| Compound | Space group | System | Theory | Remark | Result |
|---|---|---|---|---|---|
| Zn2CdBe2Se5 | #160 | point defect Be_i^×, supercell size: 40 atoms, reference: pure elements | HSE06 | - | defect formation energy 2.46 eV |
| Si2CGe | #26 | point defect Pb_Si (site 1 of 4), 1 in every 16 substituted | PBEsol | doubtful: the cell, or its vacuum, may be too small for this result | substitution energy 1.93 eV |
| V3NbTe8 | #166 | 2D slab, 2 monolayers | PBEsol+DMFT | - | largest lasting moment of a d shell in the paramagnet 1.393 μB; largest instantaneous moment of a d shell 2.260 μB; mass enhancement of the quasiparticles 2.595 |
| beta-MoGe2 | #139 | point defect Sc_Ge, 1 in every 18 substituted | r2SCAN+SOC | - | density of states within about 0.4 eV of the Fermi level 0.280 states/eV per atom |
| V6CrGe | Pm-3 | neutral V-on-Cr antisite, 32-atom cell | r2SCAN+rVV10 | - | density of states within about 0.4 eV of the Fermi level 0.892 states/eV per atom |
| hexagonal LiO | P63/mmc | Cu substituting for Li (site 2 of 2), 6.25% Cu | r2SCAN+rVV10 | doubtful | net spin moment of the cell 2 μB |
| InSbTe3 | #62 | 2D slab, 1 monolayer | HISS | - | mean electron mass 0.63 m_e |
| SnZnBa | #194 | point defect Al_Zn, 1 in every 8 substituted | r2SCAN | - | density of states within about 0.4 eV of the Fermi level 0.353 states/eV per atom |